{"formula": "amorphous As30Se70", "xc": "DFT-r2SCAN", "remark": "a learned potential made the glass", "static dielectric constant ε_0": 9.50}
{"formula": "a-In0.59Ga0.3Ge0.11Ox", "xc": "r²SCAN with HSE06's shift", "remark": "a learned potential made the glass", "n at 633 nm": 2.015}
{"formula": "a-Si–Te–Se (47 at.% Si, 27 at.% Te and 26 at.% Se)", "xc": "r²SCAN with HSE06's shift", "remark": "a learned potential made the glass", "n at 1550 nm": 2.713}
{"formula": "a-Si0.7Ta0.3Ox", "xc": "DFT-r2SCAN", "remark": "a learned potential made the glass", "energy of formation [eV per atom]": -2.921}
{"formula": "a-Pb0.36La0.14Te0.5Ox", "xc": "r²SCAN+rVV10", "remark": "a learned potential made the glass", "volumetric mass density [g/cc]": 6.583, "elastic modulus (E) [GPa]": 35.2, "mean cation coordination number": 4.77, "mean nearest-neighbour bond distance [Å]": 2.290, "formation energy E_f [eV per atom]": -1.57}
{"formula": "amorphous In50Ga35Zn9Al6 oxide", "xc": "r²SCAN+rVV10", "remark": "a learned potential made the glass", "volumetric mass density [g/cc]": 5.915, "elastic modulus (E) [GPa]": 102, "mean cation coordination number": 4.91, "mean nearest-neighbour bond distance [Å]": 2.027, "formation energy E_f [eV per atom]": -1.91}
{"formula": "a-In0.66Ga0.12Zn0.12Sn0.1Ox", "xc": "r²SCAN with HSE06's shift", "remark": "a learned potential made the glass", "n at 633 nm": 2.113}
{"formula": "amorphous Zr95Ti5 oxide", "xc": "DFT-r2SCAN", "remark": "a learned potential made the glass", "static dielectric constant ε_0": 25.5}
{"formula": "a-La0.58Ba0.42Ox", "xc": "r²SCAN+rVV10", "remark": "a learned potential made the glass", "volumetric mass density [g/cc]": 5.742, "elastic modulus (E) [GPa]": 50.5, "mean cation coordination number": 5.74, "mean nearest-neighbour bond distance [Å]": 2.537, "formation energy E_f [eV per atom]": -3.31}
{"formula": "a-Ge0.17Bi0.16Si0.15Te0.52Ox", "xc": "r²SCAN+rVV10", "remark": "a learned potential made the glass", "volumetric mass density [g/cc]": 5.540, "elastic modulus (E) [GPa]": 52.0, "mean cation coordination number": 4.45, "mean nearest-neighbour bond distance [Å]": 1.975, "formation energy E_f [eV per atom]": -1.53}
{"formula": "a-Ge–Si–Te–Se (27 at.% Ge, 42 at.% Si, 5 at.% Te and 26 at.% Se)", "xc": "r²SCAN+rVV10", "remark": "a learned potential made the glass", "volumetric mass density [g/cc]": 3.935, "elastic modulus (E) [GPa]": 58.1, "CN_avg": 3.39, "mean nearest-neighbour bond distance [Å]": 2.404, "formation energy E_f [eV per atom]": -0.0107}
{"formula": "a-Ge–Sb–Te (23 at.% Ge, 42 at.% Sb and 35 at.% Te)", "xc": "r²SCAN with HSE06's shift", "remark": "a learned potential made the glass", "n at 1550 nm": 5.446}
{"formula": "amorphous silicon magnesium barium aluminum oxynitride (Si0.62Mg0.17Ba0.11Al0.1O1.215N0.304)", "xc": "DFT-r2SCAN", "remark": "a learned potential made the glass", "static dielectric constant ε_0": 8.02}
{"formula": "amorphous indium zinc tin oxide (Zn/(In+Zn+Sn) = 0.38, Sn/(In+Zn+Sn) = 0.12)", "xc": "r²SCAN+rVV10", "remark": "a learned potential made the glass", "volumetric mass density [g/cc]": 6.470, "elastic modulus (E) [GPa]": 109, "mean cation coordination number": 5.13, "mean nearest-neighbour bond distance [Å]": 2.094, "formation energy E_f [eV per atom]": -1.70}
{"formula": "amorphous Si77H12N11 at 2.346 g/cm³", "xc": "DFT-r2SCAN", "remark": "a learned potential made the glass", "static dielectric constant ε_0": 17.1}
{"formula": "amorphous silicon zirconium oxynitride (Si0.78Zr0.22O1.43N0.38)", "xc": "r²SCAN+rVV10", "remark": "a learned potential made the glass", "volumetric mass density [g/cc]": 3.198, "elastic modulus (E) [GPa]": 101, "mean cation coordination number": 4.36, "mean nearest-neighbour bond distance [Å]": 1.784, "formation energy E_f [eV per atom]": -2.63}
{"formula": "amorphous indium tin oxide (In0.8Sn0.2O1.6)", "xc": "r²SCAN+rVV10", "remark": "a learned potential made the glass", "volumetric mass density [g/cc]": 6.799, "elastic modulus (E) [GPa]": 106, "mean cation coordination number": 5.68, "mean nearest-neighbour bond distance [Å]": 2.139, "formation energy E_f [eV per atom]": -1.77}
{"formula": "amorphous In67Zn15Sn9W9 oxide", "xc": "r²SCAN with HSE06's shift", "remark": "a learned potential made the glass", "computed optical band gap (Tauc) [eV]": 2.64, "n at 633 nm": 2.104}
{"formula": "amorphous Si95B5 oxide", "xc": "r²SCAN+rVV10", "remark": "a learned potential made the glass", "volumetric mass density [g/cc]": 2.239, "elastic modulus (E) [GPa]": 64.5, "mean cation coordination number": 3.95, "mean nearest-neighbour bond distance [Å]": 1.611, "formation energy E_f [eV per atom]": -2.95}
{"formula": "a-Zr0.56Hf0.23La0.13Si0.08Ox", "xc": "r²SCAN with HSE06's shift", "remark": "a learned potential made the glass", "computed optical band gap (Tauc) [eV]": 5.36, "n at 633 nm": 2.090}
{"formula": "amorphous Hf62La38 oxynitride with 47% N", "xc": "r²SCAN+rVV10", "remark": "a learned potential made the glass", "volumetric mass density [g/cc]": 8.225, "elastic modulus (E) [GPa]": 104, "mean cation coordination number": 5.73, "mean nearest-neighbour bond distance [Å]": 2.279, "formation energy E_f [eV per atom]": -2.72}
{"formula": "amorphous Ge26As18Se56", "xc": "DFT-r2SCAN", "remark": "a learned potential made the glass", "static dielectric constant ε_0": 9.85}
{"formula": "a-Si0.57Mg0.29Al0.14Ox", "xc": "DFT-r2SCAN", "remark": "a learned potential made the glass", "energy of formation [eV per atom]": -2.949}
{"formula": "amorphous aluminum zirconium oxynitride (Al0.58Zr0.42O0.734N0.651)", "xc": "DFT-r2SCAN", "remark": "a learned potential made the glass", "static dielectric constant ε_0": 17.6}